Simulation summary

dhcp Al (P63/mmc), +1% biaxial strain in the (0001) plane by DFT (r2SCAN) => density of states within about 0.2 eV of the Fermi level 0.369 states/eV per atom, mean Fermi velocity 13.72 10⁵ m/s, energy relative to the unstrained cell 1.738 meV/atom, mean in-plane stress, positive in tension 1.768 GPa
PbHgSeTe (R3m) by DFT (r2SCAN) (remark: doubtful: the average over energy may be far from the value at the Fermi level itself, and can even change the other way) => density of states within about 0.2 eV of the Fermi level 0.109 states/eV per atom
Ti₂VCu₃ (P3m1), at 6 GPa by DFT-LDA => density of states within about 0.2 eV of the Fermi level 0.830 states/eV per atom
CoNiGeSi (Pmm2), +2.4% biaxial strain in the (010) plane, other dimensions held by AM05 => density of states within about 0.2 eV of the Fermi level 0.458 states/eV per atom, mean Fermi velocity 3.451 10⁵ m/s, spin polarisation near the Fermi level -34.43 %, largest spin moment on one atom 0.343 μB, energy relative to the unstrained cell 14.69 meV/atom, mean in-plane stress, positive in tension 8.586 GPa
TaNbAsP (Imm2), -2.4% biaxial strain in the (100) plane, other dimensions held by DFT (PBE) (remark: doubtful: the k-mesh, or the interpolation on it, may be too coarse) => density of states within about 0.2 eV of the Fermi level 0.135 states/eV per atom
MoAg (Cmmm), -0.8% biaxial strain in the (100) plane by DFT (PBE) => density of states within about 0.2 eV of the Fermi level 0.699 states/eV per atom, mean Fermi velocity 5.589 10⁵ m/s, energy relative to the unstrained cell 0.457 meV/atom, mean in-plane stress, positive in tension -0.381 GPa
Hg₂STe (P4/mmm) by DFT-LDA => density of states within about 0.2 eV of the Fermi level 0.417 states/eV per atom, mean Fermi velocity 6.887 10⁵ m/s, energy relative to the Pmmn structure 60.02 meV/atom
WReSe2Te2 (P-6m2) by rev-vdW-DF2 => density of states within about 0.2 eV of the Fermi level 0.478 states/eV per atom
MnGa₂SnO₆ (P6̄m2) by DFT (PBE) => density of states within about 0.2 eV of the Fermi level 0.197 states/eV per atom, spin polarisation near the Fermi level 3.81 %, largest spin moment on one atom 3.010 μB
CuGa₂SiN₄ (P6̄m2) by DFT (r2SCAN) => density of states within about 0.2 eV of the Fermi level 0.164 states/eV per atom
TiGaSb (Fdd2), +2.4% biaxial strain in the (010) plane, other dimensions held by DFT (PBEsol) => density of states within about 0.2 eV of the Fermi level 0.388 states/eV per atom, energy relative to the unstrained cell 12.04 meV/atom, mean in-plane stress, positive in tension 4.856 GPa
Cd3Hg3P4 (P-42m) by DFT (PBE) => density of states within about 0.2 eV of the Fermi level 0.285 states/eV per atom
Ba₂SbTaO₆ (P4/mmm) by DFT (PBE) => density of states within about 0.2 eV of the Fermi level 0.107 states/eV per atom
TaSi₄C₅ (P3m1), -0.75% biaxial strain in the (0001) plane by GFN1-xTB (tight binding) => density of states within about 0.2 eV of the Fermi level 0.361 states/eV per atom, energy relative to the unstrained cell 1.805 meV/atom, mean in-plane stress, positive in tension -3.127 GPa
ZrW₂TiSi₄ (Pm), +1.5% shear strain between [010] and [001] by WC => density of states within about 0.2 eV of the Fermi level 0.638 states/eV per atom
V₂FeAu (P4/mmm), at 8 GPa by DFT (PBEsol) => density of states within about 0.2 eV of the Fermi level 1.353 states/eV per atom, mean Fermi velocity 2.533 10⁵ m/s, spin polarisation near the Fermi level 11.54 %, largest spin moment on one atom 0.961 μB
Ti₂HfMoC₄ (C2/m), -1.2% uniaxial strain along [010] by DFT (r2SCAN) => density of states within about 0.2 eV of the Fermi level 0.321 states/eV per atom, energy relative to the unstrained cell 2.442 meV/atom, uniaxial stress, positive in tension -5.892 GPa
TaMoC₂ (R3̄m) by DFT-LDA => density of states within about 0.2 eV of the Fermi level 0.425 states/eV per atom, mean Fermi velocity 5.984 10⁵ m/s
GeTiSSe₃ (P3m1), at 3 GPa by DFT (PBE) => density of states within about 0.2 eV of the Fermi level 0.263 states/eV per atom
MnFe₃ (P4/mmm), +3% biaxial strain in the (100) plane, other dimensions held by DFT (PBEsol) => density of states within about 0.2 eV of the Fermi level 1.001 states/eV per atom, mean Fermi velocity 2.568 10⁵ m/s, spin polarisation near the Fermi level 42.63 %, largest spin moment on one atom 2.418 μB, energy relative to the unstrained cell 28.85 meV/atom, mean in-plane stress, positive in tension 13.17 GPa
WCoNi₂ (F4̄3m) by DFT (PBE) => density of states within about 0.2 eV of the Fermi level 1.131 states/eV per atom, mean Fermi velocity 2.007 10⁵ m/s
Fe₃Co₃Pt₂ (Pmmm), +1.5% uniaxial strain along [100] by DFT-LDA => density of states within about 0.2 eV of the Fermi level 1.243 states/eV per atom, spin polarisation near the Fermi level -24.50 %, largest spin moment on one atom 2.535 μB
NbMoO₅ (Amm2), +2.4% biaxial strain in the (001) plane, other dimensions held by DFT (PBEsol) => density of states within about 0.2 eV of the Fermi level 0.291 states/eV per atom, spin polarisation near the Fermi level 32.62 %, largest spin moment on one atom 0.313 μB, mean in-plane stress, positive in tension 12.06 GPa
In₂AlN₂Sb (Imm2) by DFT (PBE) => density of states within about 0.2 eV of the Fermi level 0.254 states/eV per atom
HfZr₃C₄ (C2/m), +3% biaxial strain in the (010) plane by DFT (PBE) => density of states within about 0.2 eV of the Fermi level 0.150 states/eV per atom, energy relative to the unstrained cell 33.87 meV/atom, mean in-plane stress, positive in tension 13.42 GPa
RhCuAl4 (I422), +1% uniaxial strain along [001] by BLYP (remark: doubtful: the k-mesh, or the interpolation on it, may be too coarse) => density of states within about 0.2 eV of the Fermi level 0.391 states/eV per atom
Zr₂Si₃C₃Sn₂ (P3m1) by DFT-LDA => density of states within about 0.2 eV of the Fermi level 0.528 states/eV per atom
Ti2ZrMoSi4 (Pm) by DFT (PBE) => density of states within about 0.2 eV of the Fermi level 0.566 states/eV per atom
Nb₂HfCN₂ (I4/mmm) by SCAN => density of states within about 0.2 eV of the Fermi level 0.410 states/eV per atom
CoNiSi₂ (P2₁), +3% uniaxial strain along [001] by DFT-LDA => density of states within about 0.2 eV of the Fermi level 0.407 states/eV per atom
ReZn (Pm3̄m) by rSCAN => density of states within about 0.2 eV of the Fermi level 0.835 states/eV per atom, mean Fermi velocity 5.815 10⁵ m/s
NbAg (P4/mmm), -3% biaxial strain in the (001) plane by DFT (PBEsol) => density of states within about 0.2 eV of the Fermi level 0.761 states/eV per atom, mean Fermi velocity 6.111 10⁵ m/s, energy relative to the unstrained cell 27.81 meV/atom, mean in-plane stress, positive in tension -9.349 GPa